Calculated properties

hexagonal CaP (P-62m, hexagonal); DFT-HSE06; calculated band gap 1.00 eV